When Ge3Te2Se in Cmc21, no. 36 (temperature: 300) is calculated with Boltzmann equation in PET-MAD, on a structure that the potential relaxed and DFT didn't, the mean lattice thermal conductivity at 300 K by the Boltzmann equation in a learned potential is 2.43 W/(m K), the lattice thermal conductivity in its best direction at 300 K by the Boltzmann equation in a learned potential is 4.60 W/(m K), the lattice thermal conductivity in its worst direction at 300 K by the Boltzmann equation in a learned potential is 0.58 W/(m K), the ratio of the best direction's lattice thermal conductivity to the worst's at 300 K by the Boltzmann equation in a learned potential is 7.91, the mean lattice thermal conductivity with one isotope of each element at 300 K by the Boltzmann equation in a learned potential is 2.49 W/(m K) and the mean width of the phonons, as a share of their frequency, at 300 K by the Boltzmann equation in a learned potential is 1.34 %.